Simulation summary

- a-InGaZnO4 obtained at a quenching rate of 3 K ps⁻¹, Ga atom (neighbours O at 1.81, 1.83 and 1.89 Å; H at 1.67 Å; nearest metal Zn at 3.01 Å; 1.67 Å from the defect) at an O vacancy holding two H (charge +2; as one H on metal and a hydroxyl; the missing O was bonded to 2 In and 1 Ga; nearest metals Ga at 1.9 Å, In at 2.0 Å, In at 2.3 Å, Ga at 3.3 Å and Zn at 3.6 Å): LAK ΔSCF on r²SCAN geometries (remark: not checked against measurements; a learned potential made the glass; without the cell's charged background, about 0.2 eV higher per unit of positive charge) core-level Ga 2p binding-energy shift (relative to its element's mean in the defect-free film) 0.19 eV